{"compound": "WSe2", "system": "recoiling Se atom, 2H polytype, bonded to 3 W, 150-atom cell at 0 K, at r2SCAN+rVV10's lattice, kicked along [0.7 0.3 -1 0.48], 31° from pointing at a bonded neighbour, on a line that passes 0.9 Å from the Se atom 4.6 Å ahead, one trajectory after a recoil of 67.5 eV", "method": "PBEsol on r2SCAN geometries", "remark": "not checked against measurements", "stored defect energy after relaxation [eV]": 6.25}
{"compound": "(Al, W) co-doped monoclinic HfO2 (P21/c) with 6.25% Al and 3.12% W on the cation sites", "system": "stress-free, one quasi-random Hf29Al2WO64 cell", "method": "DFT-r2SCAN", "⟨ε^S⟩, static relative permittivity": 18.3, "smallest principal component of the clamped static dielectric tensor": 15.1, "intermediate principal low-frequency dielectric constant at constant strain, ionic plus electronic": 18.9, "highest principal component of the static clamped-strain permittivity": 20.9}
{"compound": "Cu(dmap)2 + CH3 → Cu(CH3N(CH3)CH2C(CH3)O)(dmap) + CH4 (gas-phase abstraction)", "system": "dmap: 1-dimethylamino-2-propoxide", "method": "ωB97X-D3(BJ)", "charge on Cu in the first product from Hirshfeld population analysis [e]": 0.27, "new C–H bond length in the second product [angstrom]": 1.10, "C–H Mayer bond order in the second product (new bond)": 1.00, "q_Hirshfeld(C) in product 2 [e]": -0.17}
{"compound": "amorphous In2O3", "system": "O atom (neighbours In at 2.05 Å (which has 6 O), In at 2.14 Å (6 O), In at 2.24 Å (7 O), In at 2.57 Å (6 O)), defect-free, quenched sample 6, 1 eV broadening, energy scale calibrated to ZnO's measured peak", "method": "r2SCAN with half a core hole", "remark": "such values missed their lab check; a learned potential made the glass", "photon energy at which the O K-edge absorption cross section first reaches 0.25 Mb [eV]": 531.38, "center of gravity of the O K-edge absorption from 528 to 548 eV [eV]": 538.22, "energy of the 1st of 3 peaks in the oxygen K-edge X-ray absorption spectrum [eV]": 533.4, "E_peak (O K-edge XAS, 2nd of 3 peaks) [eV]": 537.5, "energy of the 3rd of 3 absorption maxima at the oxygen K edge [eV]": 539.4}
{"compound": "adsorbed Cl atom on the Al-terminated Al3Ti(110) surface precovered with 5.7 Al(CH3)/nm²", "system": "1.4 nm² cell", "method": "rev-vdW-DF2", "remark": "this method missed its lab check on clean surfaces; an adsorbed state may be short-lived; the layer has a lower arrangement that the search missed; the search may have missed a lower arrangement of the layer", "adsorption energy, with more negative values meaning stronger binding [eV]": -3.75, "adsorption energy penalty vs. the clean surface (positive = weaker binding) [eV]": -0.05}
{"compound": "bare AlN(10-10)", "system": "C atom (in C2H5; bonded to 3 H and C) of the adsorbed product of the step ZnEt2 → ZnEt* + Et*, coverage 1.08 per nm²", "method": "r2SCAN on r2SCAN+rVV10 geometries", "remark": "the product may have lower forms", "C Bader charge (ground state) [e]": -0.08, "Q_Bader of C (final state, incl. core-hole charge) [e]": -1.11, "gain in QTAIM electron population of the adsorbate due to the core hole (exaggerates the charge transfer)": 0.17}
{"compound": "otherwise clean Ge(001)-2×1", "system": "reaction SiH2CH3* → SiH(CH3)* + H* (decomposition of an adsorbed fragment; the group's H moves to a surface Ge atom that is bonded to its site, and its Si atom bonds to a surface Ge atom that is bonded to its site) at neighbouring atoms of two dimers in one row (Ge-SiH2CH3 and Ge-H), 2.56 nm² cell", "method": "r2SCAN+rVV10", "remark": "the reference surface relaxed to a lower form", "ZPE correction to the barrier [eV]": -0.06}
{"compound": "non-crystalline In–Ga–Zn oxide with [In]:[Ga]:[Zn] = 5:1:6", "system": "Zn atom (bonded to 5 O; to 4 O without the defect; 2.64 Å from the defect) at interstitial H (charge -1; as a hydroxyl; nearest metals Zn at 2.3 Å, Zn at 2.6 Å, In at 2.7 Å, In at 2.9 Å and In at 2.9 Å)", "method": "HSE06 on r2SCAN geometries", "remark": "such values missed their lab check; a learned potential made the glass; it may ionize in a larger cell; metals trap two of the electrons, and in HSE06 such forms are almost never as stable as charge +1; includes a lasting rearrangement of the glass", "⁶⁷Zn NQCC (C_Q) [MHz]": 10.7}
{"compound": "a bilayer of GaSe-type GaInTe2 (Te-In-Ga-Te from the bottom) on GaSe-type GaInTe2 (Te-Ga-In-Te from the bottom) in AbbA BaaB stacking", "system": "sites lettered from the bottom, anions in capitals", "method": "rev-vdW-DF2 with spin-orbit coupling", "remark": "not checked against measurements", "valence band edge relative to the vacuum level above the top surface (at 0.18 of the distance from Γ to M) [eV]": -5.041, "proportion of the valence-band-edge state localised in layer 1 from the bottom [%]": 50, "proportion of the valence-band-edge state localised in layer 2 from the bottom [%]": 50, "E_CBM(Γ) − E_vac (top side) [eV]": -4.324, "layer 1 character of the conduction-band minimum (bottom layer = 1) [%]": 50, "layer 2 character of the conduction-band minimum (bottom layer = 1) [%]": 50}
{"compound": "the second transition state in the aqueous cleavage of the Si-N bond of SiF3-NHSiH3 (a cluster model of silicon nitride) by HF", "system": "6 further explicit waters, etchant at 1 mol/L, associative path; at this point: H transfer", "method": "B3LYP-D4/C-PCM", "Si–N distance to the leaving group [angstrom]": 1.783, "magnitude of the imaginary wavenumber [cm-1]": 985}
{"compound": "cleavage of the Si–C bond in Si(CH3)(OH)2-CH3, a molecular model of low-k organosilicate glass, by aqueous HF", "system": "3 further explicit waters, etchant at 1 mol/L, dissociative path", "method": "r2SCAN-D4/SMD//B3LYP-D4", "remark": "this method missed its lab check; no saddle was found, so a constrained structure stands in for it", "ΔG(isolated reactants → TS2) at 25 °C (Si-F formation and 2 H transfers in TS2) [kJ/mol]": 112.1}
{"compound": "antipolar Pbca phase of HfO2 with Si and Sn substituted on 6.25% and 6.25% of the cation sites, respectively", "system": "stress-free, one quasi-random Hf28Si2Sn2O64 cell", "method": "DFT-r2SCAN", "remark": "not checked against measurements", "shortest lattice parameter of the pseudocubic cell [angstrom]": 4.983, "b_pc (a_pc ≤ b_pc ≤ c_pc) [angstrom]": 5.063, "long-axis lattice parameter of the pseudocubic cell [angstrom]": 5.192}
{"compound": "amorphous oxide of Ga and Zn in the atomic ratio 5:1", "system": "H atom (of a hydroxyl; nearest O at 0.988 and 2.84 Å; its O has Ga at 1.87 Å (which has 4 O), Ga at 1.91 Å (4 O); H at 1.53 Å) at two interstitial H from a split H2 (charge 0; as one H on metal and a hydroxyl; the metals nearest to either H are Ga at 1.6 Å, Ga at 2.4 Å, Ga at 2.5 Å, Zn at 2.8 Å and Ga at 3.0 Å)", "method": "DFT-r2SCAN", "remark": "such values missed their lab check, which had only other elements; a learned potential made the glass", "quadrupolar coupling C_Q(²H) [MHz]": 0.234, "EFG asymmetry parameter η": 0.12}
{"compound": "hydroxylated α-Al2O3(0001), with 15.3 bridging OH per nm²", "system": "reaction O-H* + (O)2Zr(C5H5)(NMe2)* → (O)3Zr(C5H5)* + HNMe2 (later ligand exchange; following O-H* + ZrCp(NMe2)3 → O-Zr(C5H5)(NMe2)2* + HNMe2 and then O-H* + O-Zr(C5H5)(NMe2)2* → (O)2Zr(C5H5)(NMe2)* + HNMe2; the grafted Zr is bonded to three O of the surface), 1.37 nm² cell", "method": "HSE06-D3(BJ)//r2SCAN+rVV10", "remark": "the proton has already passed before the step; the saddle may be that of another motion; the starting fragment isn't quite the equation's", "computed energy gap of the thin slab including surface states at the reaction's saddle point [eV]": 5.08}
{"compound": "interstitial O near the interface of Al2O3 on cation-terminated In0.5Ga0.5As(001)", "system": "0.7 Å into the In0.5Ga0.5As from interface 2, the lower cation-terminated (001) face of In0.5Ga0.5As against Al2O3, bonded to 1 Al + 1 Ga + 1 In at charge 0, bonded to 1 Al + 1 Ga at charge -2", "method": "DFT-r2SCAN", "remark": "one site in one model; one charge is only metastable; the defect moves or rebonds away from this site; the same calculation in HSE06 missed its lab check", "E(0/-1) − E_V, with E_V of In0.5Ga0.5As [eV]": 0.96}
{"compound": "hydrogen interstitial near the heterointerface of an amorphous HfO2 film on amorphous Al2O3", "system": "5.8 Å into the amorphous HfO2 from interface 1, bonded to 1 O at charge +1, bonded to 3 Hf at charge -1", "method": "HISS", "remark": "one site in one model; its depth differs with its charge; the same calculation in HSE06 missed its lab check", "+1/-1 trap level above the valence band edge of amorphous HfO2 [eV]": 4.79}